{"formula": "tetragonal lanthanum nickel silicide (LaNiSi)", "sg": "I4_1md, no. 109", "case": "(100)-oriented surface, t_film = 6.3 Å", "xc": "r2SCAN", "surface energy [J/m2]": 1.42}
{"formula": "hexagonal Pb-Sn compound Pb3Sn(0001)", "sg": "P6_3/mmc, no. 194", "case": "t_film = 11.3 Å", "xc": "PW91", "remark": "doubtful: it includes the strain energy of another functional's geometry", "surface energy [J/m2]": 0.20}
{"formula": "hexagonal Ti4SiPd(11-20)", "sg": "P-6m2, no. 187", "case": "t_film = 9.0 Å", "xc": "PBEsol", "remark": "doubtful: it includes the strain energy of another functional's geometry", "surface energy [J/m2]": 2.10}
{"formula": "CaMoO4", "sg": "I41/a", "case": "(001) surface, 5.5 Å film", "xc": "PET-OMAD-S (machine-learned potential)", "surface energy [J/m2]": 0.44}
{"formula": "tetragonal Si3CGe2(100)", "sg": "I-4m2, no. 119", "case": "t_film = 7.2 Å", "xc": "rev-vdW-DF2", "remark": "doubtful: it includes the strain energy of another functional's geometry", "surface energy [J/m2]": 1.09}
{"formula": "hexagonal ordered ZnS0.5Se0.5(10-10)", "sg": "P6_3mc, no. 186", "case": "t_film = 10.3 Å", "xc": "PBE+D3", "remark": "doubtful: it includes the strain energy of another functional's geometry", "surface energy [J/m2]": 0.65}
{"formula": "rhombohedral ordered Cd0.5Mg0.5O(10-10)", "sg": "R-3m, no. 166", "case": "t_film = 5.4 Å", "xc": "PBE", "surface energy [J/m2]": 1.34}
{"formula": "trigonal PtSeTe(11-20)", "sg": "P3m1, no. 156", "case": "t_film = 3.9 Å", "xc": "PET-MAD-S 1.6 (machine-learned potential)", "surface energy [J/m2]": 0.57}